Simulation summary

| Formula | Space group | Case | Functional | Remark | Result |
|---|---|---|---|---|---|
| OH-terminated amorphous SiO2 (4.1 OH nm⁻²) | - | band of the C-C stretch of CH bonded to two C and Hf (one mode per cell) at the reacting site before the step O-H* + (O)2Hf(C5H5)(NMe2)* → (O)3Hf(C5H5)* + HNMe2 (earlier: HfCp(NMe2)3 binds at O-H and loses NMe2 as HNMe2, then the grafted group loses NMe2 as HNMe2 to another O-H), A_cell = 1.5 nm² | r²SCAN+rVV10 | such values missed their lab check in r2SCAN+rVV10; one small patch, and a learned potential made the glass | harmonic normal-mode frequency 1148 1/cm; harmonic frequency with H replaced by D 1088 1/cm |
| hydroxylated (-111)-oriented monoclinic HfO2 surface with 2.3 × 10¹⁴ terminal and 2.3 × 10¹⁴ bridging OH per cm² | - | band of the O-H stretch of hydrogen-bonded OH bonded to two Hf (one mode per cell) at the reacting site after the step O-H* + HfCp2Cl2 → O-Hf(C5H5)2Cl* + HCl, A_cell = 1.3 nm² | r²SCAN+rVV10 | such values missed their lab check in r2SCAN+rVV10; the product may have lower forms | harmonic normal-mode frequency 3418 1/cm; harmonic frequency with H replaced by D 2490 1/cm |
| clean Ir(111) | - | band of the bend of CH bonded to two C and Ir (mixed with the bend of CH bonded to two C and Pt; the 2nd highest in wavenumber of 6 such; one mode per cell) at the reacting site after the step Pt(MeCp)Me3 → Pt(MeCp)Me2* + Me*, A_cell = 1.0 nm² | r²SCAN+rVV10 | such values missed their lab check in r2SCAN+rVV10; other bonds also changed, which the equation doesn't show; the product may have lower forms | harmonic normal-mode frequency 1229 1/cm |
| hexagonal La2O3 | - | complex of hafnium replacing lanthanum and an oxygen interstitial (Hf_La–O_i), charge -1, C3 but nearly C3v symmetry, local vibrational mode: the highest of 4, an asymmetric Hf-O-O stretch | r²SCAN | its lab check passed, but had no case like this; the structure may be metastable in r2SCAN | mode frequency (harmonic) 746 1/cm; harmonic vibrational frequency with ¹⁸O substituted for ¹⁶O at the defect O atom 719 1/cm |
| GaN | - | complex of iron replacing gallium and interstitial beryllium (Fe_Ga–Be_i), charge 0, Cs symmetry, local vibrational mode: the 2nd highest of 4 found about its light atoms | PBEsol at r²SCAN's lattice | may lie within the host's longitudinal optical band | mode frequency (harmonic) 754 1/cm |
| InP | - | complex of beryllium replacing indium and oxygen replacing phosphorus (Be_In–O_P), charge +2, Cs symmetry, local vibrational mode: the 2nd highest of 8 found about its light atoms | PBEsol at r²SCAN's lattice | - | harmonic frequency calculated in the 64-atom host supercell with one k-point 781 1/cm |
| β-Si3N4(0001) surface terminated with 6.0 NH2 and 6.0 NH per nm² | - | loss peak (mostly the scissor of NH2 bonded to Si) in the infrared difference spectrum (after less before, reacting groups only, field normal to the surface, 20 cm-1 line width) of the step Ru(chd)(CO)3 → Ru(chd)(CO)2* + CO (chd = 1,3-cyclohexadiene), A_cell = 1.5 nm² | r²SCAN+rVV10 | such values missed their lab check in r2SCAN+rVV10; the product may have lower forms | harmonic normal-mode frequency 1535 1/cm |
| 4H-SiC | - | complex of a carbon interstitial and interstitial oxygen (C_i–O_i), 4H polytype, charge -1, Cs symmetry, local vibrational mode: the highest of 5 found about its light atoms, mainly a stretch of C-C | HSE06 at r²SCAN's lattice | - | mode frequency (harmonic) 1417 1/cm |
| (2×1) Si(001) with H termination everywhere else | - | band of the bend of CH bonded to C and Si (the higher in wavenumber of 2 such; one mode per cell) at the reacting site after the step C2H2(g) → C2H2* (at the two atoms of one dimer (bare Si and bare Si)), A_cell = 2.4 nm² | r²SCAN+rVV10 | the product may have lower forms | harmonic normal-mode frequency 1253 1/cm; harmonic frequency with H replaced by D 1035 1/cm |
| clean Mo(110) | - | band of the antisymmetric Mo-O stretch of O bonded to three Mo (the higher in wavenumber of 2 such; one mode per cell) at the reacting site after the step OH* → O* + H* (earlier: OH is adsorbed alone), A_cell = 1.1 nm² | r²SCAN+rVV10 | such values missed their lab check in r2SCAN+rVV10; the product may have lower forms | harmonic normal-mode frequency 415 1/cm; harmonic frequency with H replaced by D 415 1/cm |
| OH-terminated amorphous InGaZnO4 (6.9 OH nm⁻²) | - | band of the bend of OH bonded to Ga and In (mixed with the bend of NH bonded to C and Si; the lower in wavenumber of 2 such; one mode per cell) at the reacting site before the step O-SiH2(NHtBu)* + H2O → O-SiH2(OH)* + tBuNH2 (earlier: SiH2(NHtBu)2 binds at O-H and loses NHtBu as tBuNH2), A_cell = 1.2 nm² | r²SCAN+rVV10 | such values missed their lab check in r2SCAN+rVV10; one small patch, and a learned potential made the glass | harmonic normal-mode frequency 678 1/cm |
| cubic In2O3 | - | complex of nitrogen replacing oxygen and an indium-site vacancy (N_O–V_In), charge 0, C1 symmetry, local vibrational mode: the highest of 2, mainly a stretch of O-N | RPBE at r²SCAN's lattice | its lab check passed, but had no case like this | mode frequency (harmonic) 1433 1/cm |
| HfZrO4 | Pc | C on O's site next to Sr on Hf's site, polar orthorhombic phase, Hf and Zr in alternate (001) planes, charge 0, at a 3-fold site of O, C1 symmetry, local vibrational mode: the only one | r²SCAN | its lab check passed, but had no case like this; the structure may be metastable in r2SCAN | mode frequency (harmonic) 942 1/cm; harmonic wavenumber ν̃ with the defect's carbon-12 atom replaced by carbon-13 913 1/cm |
| AlN | - | complex of silicon replacing aluminum and a nitrogen interstitial (Si_Al–N_i), charge 0, Cs symmetry, local vibrational mode: the 2nd highest of 2 | r²SCAN | may lie within the host's longitudinal optical band | mode frequency (harmonic) 910 1/cm |
| bare W(110) | - | band of the rock of CH2 bonded to C and Ru (mixed with the rock of CH3 bonded to C; C-C stretch of CH3 bonded to C; the higher in wavenumber of 2 such; one mode per cell) at the reacting site after the step Ru(dmbd)(CO)3 → Ru(dmbd)(CO)2* + CO* (dmbd = 2,3-dimethylbutadiene), 1.1 nm² cell | rev-vdW-DF2 | such values missed their lab check in r2SCAN+rVV10; the product may have lower forms | harmonic normal-mode frequency 1169 1/cm |
| clean Ru(0001) | - | band of the symmetric Ru-F stretch of F bonded to three Ru (one mode per cell) at the reacting site before the step WF5* → WF4* + F* (earlier: WF6 dissociates at its bond to F), A_cell = 1.0 nm² | r²SCAN+rVV10 | such values missed their lab check in r2SCAN+rVV10 | harmonic normal-mode frequency 384 1/cm |
| CaF2 | Fm-3m | complex of a fluorine interstitial and interstitial hydrogen (F_i–H_i), charge 0, C3v symmetry, local vibrational mode: the highest of 4, mainly a stretch of F-H | r²SCAN | rough, as the stretch pulls hard on its neighbours | mode frequency (harmonic) 2619 1/cm; wavenumber ν̃ in the harmonic approximation for ²H on the defect's H site 1911 1/cm |
| Si0.75Ge0.25(001) slab with 2×1 reconstruction and H passivation of the remaining surface sites | - | band of the symmetric Si-H stretch of SiH3 bonded to Si (2 modes per cell) at the reacting site after the step Si2H6(g) → SiH3* + SiH3* (at the two atoms of one dimer (bare Si and bare Si)), A_cell = 2.4 nm² | PBEsol | the product may have lower forms | intensity-weighted centroid of the harmonic frequencies 2124 1/cm |
| clean Al(111) | - | band of the Mo-F stretch of F bonded to Al and Mo (the 2nd highest in wavenumber of 3 such; one mode per cell) at the reacting site after the step MoF6 → MoF5* + F*, A_cell = 1.1 nm² | r²SCAN+rVV10 | such values missed their lab check in r2SCAN+rVV10; the product may have lower forms | harmonic normal-mode frequency 381 1/cm |
| 2H-MoS2 | P63/mmc | complex of carbon replacing sulfur and carbon replacing sulfur (C_S–C_S), 2H polytype, at the measured lattice, charge 0, D3h symmetry, local vibrational mode: the highest of 5, shared by the defect's C and C | PBEsol | - | mode frequency (harmonic) 717 1/cm |
| H-saturated Ge(100)-2×1 (two H per dimer, one on each Ge) | - | band of the N-C stretch of CH2 bonded to C and N (mixed with the N-C stretch of CH3 bonded to N; the higher in wavenumber of 2 such; one mode per cell) at the reacting site after the step Ge-H* + Hf(NEtMe)4 → Ge-NEtMe* + HfH(NEtMe)3, A_cell = 1.3 nm² | rev-vdW-DF2 | the product may have lower forms | harmonic normal-mode frequency 1152 1/cm |